Computed values

SnSi4Ge3C2 (Imm2) / r2SCAN / mean distance from C to its 4 nearest neighbours 2.046 Å